DFT results

When the (100) surface of α-CdSO4 (Pmn21) (9.9 Å film) is calculated with DFT-PBE, the VBM depth below vacuum is 7.62 eV.

We ran PBE0@PBE on the (11-20) surface of Ga2AlP2As (P3m1) (9.8 Å film) and found that its VBM depth below vacuum is 6.09 eV.

When A-type scandium oxide(0001) (16.6 Å thick) is calculated with PW91, the VBM depth below vacuum is 6.95 eV.

When monoclinic ordered Zr0.5Ti0.5O2(010) (Pc, #7) (9.9 Å thick) is calculated with DFT (LDA), the VBM depth below vacuum is 7.91 eV.

We ran PBE+D3(BJ) on a two-dimensional structure of berndtite (tin disulfide) (P-3m1, #164) (4L) and found that its VBM depth below vacuum is 6.62 eV. As measured, SnS2 (P-3m1) has an ionisation energy of 6.44 eV (single crystal, 300 K, slight surface contamination, possible band bending, XPS).

When orthorhombic Cd2HgSTe2(010) (Imm2, #44) (8.9 Å thick) is calculated with DFT-r2SCAN, the VBM depth below vacuum is 5.51 eV.

We ran DFT-PBEsol on monoclinic ordered Si0.5Ge0.5(001) (C2/c, #15) (4.8 Å thick hydrogen-passivated film) and found that its VBM depth below vacuum is 4.85 eV.

When a two-dimensional structure of monoclinic HfTiS2Se2 (P2/m, #10) (layer number N = 1) is calculated with r2SCAN+D3(BJ), the VBM depth below vacuum is 5.86 eV.

We ran DFT-PBE on orthorhombic ordered Sn0.5Si0.5O2(100) (Pmn2_1, #31) (4.5 Å thick) (remark: doubtful: the cell's symmetry or starting geometry may have kept it from a lower structure) and found that its VBM depth below vacuum is 6.89 eV.

We ran TPSS on cubic cesium zirconium iodide(111) (13.3 Å thick) and found that its VBM depth below vacuum is 5.69 eV.

We ran r2SCAN+D4 on a two-dimensional structure of monoclinic H4MgCdO4 (C2/m, #12) (layer number N = 1) and found that its VBM depth below vacuum is 4.41 eV.

We ran PBE+D3(BJ) on the (11-20) surface of In4GaSb5 (R3m) (7.0 Å film) and found that its VBM depth below vacuum is 4.60 eV.

We ran DFT-PBEsol on ilmenite magnesium metastannate(0001) (18.8 Å thick) and found that its VBM depth below vacuum is 6.15 eV.

When a (11-20)-oriented slab of ordered Cd0.5Hg0.5S (~8 Å thick ({110} of the parent cubic lattice)) is calculated with RPBE+D3, the VBM depth below vacuum is 5.74 eV.

We ran DFT-PBE on a two-dimensional structure of trigonal HfSeS (P3m1, #156) (layer number N = 1) and found that its VBM depth below vacuum is 5.74 eV.

We ran HSE06@PBE on trigonal MgCdZn2S4(11-20) (P3m1, #156) (7.8 Å thick) and found that its VBM depth below vacuum is 6.87 eV.